formula, symmetry, expt., theory, remark, longitudinal acoustic velocity (polycrystalline average) [km s⁻¹], transverse sound velocity v_t of the polycrystalline aggregate [km s⁻¹], Debye characteristic temperature from elastic data [K]
Mo₃Co, Pm3̄n, -, r2SCAN meta-GGA, doubtful, 6.372, 3.372, 460.3
Y₂Ag₂TeSe₃, Cm, -, GGA-PBEsol, -, 3.748, 2.026, 231.5
CdRhNiHg, F4̄3m, -, MACE-MPA-0 (machine-learned potential), -, 3.664, 1.526, 202.2
VCr₃Se₅S, P1, -, GGA-PBEsol, -, 4.586, 2.867, 356.5
CsVS₂, C2/c, -, GGA-PBEsol, -, 3.045, 1.631, 176.8
Hf₂ZrZn₃Al₆, C2/m, -, HSE06 hybrid DFT, -, 5.780, 3.559, 457.7
V3CuN, Pm-3m, -, PET-OMat-S (machine-learned potential), -, 6.641, 2.922, 430.9
In5GaAsP3Sb2, P1, -, GGA-PBEsol, -, 4.179, 2.246, 246.8
aluminum nitride, P4₂/mnm, "AlN (P63mc): longitudinal speed of sound 10400 m/s, or 10.4 km/s (single crystal, thickness extensional mode), Debye temperature 1150 K (298 K); AlN (wurtzite, P63mc): transverse speed of sound 6333 m/s", r2SCAN meta-GGA, -, 10.46, 5.860, 878.4
KNa₂Bi, Fm3̄m, -, PET-OMat-S (machine-learned potential), -, 2.704, 1.560, 162.9
BaCoIrO₆, P312, -, GGA-PBEsol, -, 4.820, 2.417, 336.6
LaCrSi₂, Cmcm, -, GGA-PBEsol, not the ground state, 5.814, 3.318, 416.6
Ag₂ScPd₂, C2/m, -, GGA-PBEsol, -, 4.512, 2.132, 281.9
NbOsP, F4̄3m, -, GAM, -, 5.426, 2.648, 349.5
Al₃PAsSb, C222, -, GGA-PBEsol, -, 5.740, 3.206, 368.9
NbW₂Mo₉, Immm, -, GGA-PBEsol, -, 6.179, 3.300, 439.7